{"formula": "trigonal Ga6Al2N7P", "sg": "P3m1", "xc": "r²SCAN+D3(BJ)", "DOS within ~0.4 eV of EF [states/eV per atom]": 0.043}
{"formula": "Y3Sc3IrTe2", "sg": "P31m", "case": "neutral N interstitial, 27-atom cell", "xc": "hybrid DFT (HSE06)", "DOS within ~0.4 eV of EF [states/eV per atom]": 0.553}
{"formula": "tetragonal Ba2Mg4Sn3Sb", "sg": "P-4m2", "case": "Si_Sb, site fraction 1/4", "xc": "DFT (r2SCAN)", "remark": "doubtful", "DOS within ~0.4 eV of EF [states/eV per atom]": 0.241}
{"formula": "orthorhombic Sc4Sn2S7N", "sg": "Immm", "case": "two widely spaced dopants", "xc": "DFT (LDA)", "remark": "doubtful: the average over energy may be far from the value at the Fermi level itself, and can even change the other way", "DOS within ~0.4 eV of EF [states/eV per atom]": 0.262}
{"formula": "tetragonal ScRh2CoC", "sg": "P4/mmm", "case": "Fe_Co, site fraction 1/6", "xc": "DFT-PBEsol", "DOS within ~0.4 eV of EF [states/eV per atom]": 0.460, "spin polarization near the Fermi level [%]": -11.10, "cell spin magnetic moment [Bohr magnetons]": 0.800, "maximum local spin moment [Bohr magnetons]": 0.675}
{"formula": "rhombohedral Hf4Ti3N7", "sg": "R3m", "xc": "AM05", "DOS within ~0.4 eV of EF [states/eV per atom]": 0.360}
{"formula": "tetragonal Ca2Cu4Zn3Al", "sg": "P-4m2", "case": "v_Zn (q = 0) (5-fold site), 30-atom host supercell", "xc": "DFT (r2SCAN)", "DOS within ~0.4 eV of EF [states/eV per atom]": 0.416}
{"formula": "hexagonal Zr5Ir3", "sg": "P63/mcm", "xc": "vdW-DF-cx", "DOS within ~0.4 eV of EF [states/eV per atom]": 0.875}
{"formula": "tetragonal Ca2FeIr4Ge3", "sg": "P-4m2", "xc": "DFT-PBEsol", "remark": "not the ground state", "DOS within ~0.4 eV of EF [states/eV per atom]": 0.557, "spin polarization near the Fermi level [%]": -23.02, "maximum local spin moment [Bohr magnetons]": 2.626}
{"formula": "Ba2Au3Si", "sg": "Pmm2", "case": "neutral Si-on-Au antisite (next to 3 Au), 24-atom cell", "xc": "r²SCAN+SOC", "DOS within ~0.4 eV of EF [states/eV per atom]": 0.507}
{"formula": "orthorhombic AuNbS3", "sg": "Cmcm", "xc": "DFT (r2SCAN)", "DOS within ~0.4 eV of EF [states/eV per atom]": 0.064}
{"formula": "rhombohedral Nb3Ru4In", "sg": "R-3m", "xc": "DFT (LDA)", "DOS within ~0.4 eV of EF [states/eV per atom]": 1.025}
{"formula": "Ca2YCu4Ge4", "sg": "C2/m", "case": "La substituting for Ca, 1 in 6", "xc": "DFT (r2SCAN)", "DOS within ~0.4 eV of EF [states/eV per atom]": 0.372}
{"formula": "Heusler MnFe2Al", "sg": "Fm-3m", "case": "Pt_Al, 25% Pt-doped", "xc": "OFR2", "remark": "not the ground state", "DOS within ~0.4 eV of EF [states/eV per atom]": 1.292, "spin polarization near the Fermi level [%]": 8.63, "cell spin magnetic moment [Bohr magnetons]": 18.92, "maximum local spin moment [Bohr magnetons]": 1.850}
{"formula": "tetragonal TaPd9Zn2", "sg": "P4/mmm", "case": "v_Pd (q = 0) (site 1 of 4), 48-atom host supercell", "xc": "r²SCAN+SOC", "DOS within ~0.4 eV of EF [states/eV per atom]": 0.670}
{"formula": "cubic Ti6PdAu", "sg": "Pm-3", "case": "Cu_Pd, site fraction 1/4", "xc": "r²SCAN+SOC", "DOS within ~0.4 eV of EF [states/eV per atom]": 1.116}
{"formula": "rhombohedral RhPd3Te6", "sg": "R3", "xc": "hybrid DFT (HSE06)", "DOS within ~0.4 eV of EF [states/eV per atom]": 0.442}
{"formula": "tetragonal LaAg2Si2", "sg": "I4/mmm", "xc": "rev-vdW-DF2", "DOS within ~0.4 eV of EF [states/eV per atom]": 0.261}
{"formula": "Ta5Ti3C8", "sg": "C222", "case": "neutral C vacancy (site 3 of 3), 32-atom cell", "xc": "r²SCAN+SOC", "DOS within ~0.4 eV of EF [states/eV per atom]": 0.289}
{"formula": "tetragonal HfTiGe2Se8", "sg": "I-4", "xc": "TASK", "DOS within ~0.4 eV of EF [states/eV per atom]": 0.210}
{"formula": "tetragonal LaRhGa4Si2", "sg": "P4/mmm", "xc": "HISS", "DOS within ~0.4 eV of EF [states/eV per atom]": 0.266, "GH [GPa]": 40.57, "E_VRH [GPa]": 108.1, "elastic modulus C11 [GPa]": 157.7, "elastic modulus C12 [GPa]": 73.14, "elastic modulus C13 [GPa]": 85.54}
{"formula": "TiCu3Al2", "sg": "P63/mmc", "xc": "hybrid DFT (HSE06)", "DOS within ~0.4 eV of EF [states/eV per atom]": 0.360}
{"formula": "cubic perovskite BaNbO3", "case": "Zn_Nb, site fraction 1/8", "xc": "hybrid DFT (HSE06)", "remark": "doubtful", "DOS within ~0.4 eV of EF [states/eV per atom]": 0.137}
{"formula": "Y4Au3Zn", "sg": "P4/mmm", "case": "Sn substituting for Zn, 1 in 4", "xc": "r²SCAN+rVV10", "DOS within ~0.4 eV of EF [states/eV per atom]": 0.599}
{"formula": "Pt3CuAl6", "sg": "P3m1", "case": "neutral B interstitial, 40-atom cell", "xc": "DFT (LDA)", "DOS within ~0.4 eV of EF [states/eV per atom]": 0.192}
{"formula": "layered perovskite Sr2RuO4", "sg": "I4/mmm", "case": "Rh substituting for Ru, 1 in 5", "xc": "DFT-PBEsol", "DOS within ~0.4 eV of EF [states/eV per atom]": 0.451, "spin polarization near the Fermi level [%]": 1.03, "cell spin magnetic moment [Bohr magnetons]": 1.822, "maximum local spin moment [Bohr magnetons]": 0.234}
{"formula": "hexagonal MoIr6Rh", "sg": "P-6m2", "case": "Rh_Ir (q = 0) (site 1 of 2), 24-atom host supercell", "xc": "DFT-PBEsol", "DOS within ~0.4 eV of EF [states/eV per atom]": 0.988}
{"formula": "tetragonal Ti2Ir6B", "sg": "P4/mmm", "case": "Fe_Ir (13-fold site), site fraction 1/24", "xc": "DFT-PBEsol", "DOS within ~0.4 eV of EF [states/eV per atom]": 0.388, "spin polarization near the Fermi level [%]": -0.84, "cell spin magnetic moment [Bohr magnetons]": 0.324, "maximum local spin moment [Bohr magnetons]": 0.463}
{"formula": "monoclinic Au5Ag2", "sg": "C2/c", "xc": "TM", "DOS within ~0.4 eV of EF [states/eV per atom]": 0.280}
{"formula": "Au12Ge", "sg": "Im-3", "case": "Pd substituting for Au, 1 in 24", "xc": "WC", "remark": "doubtful", "DOS within ~0.4 eV of EF [states/eV per atom]": 0.358}
{"formula": "trigonal Nb5V3C3N5", "sg": "P3m1", "xc": "r²SCAN+D3(BJ)-ATM", "DOS within ~0.4 eV of EF [states/eV per atom]": 0.490}
{"formula": "orthorhombic Ti2Cu3Al3", "sg": "Pmmm", "case": "Cu_Ti (q = 0), 32-atom host supercell", "xc": "hybrid DFT (HSE06)", "DOS within ~0.4 eV of EF [states/eV per atom]": 0.477}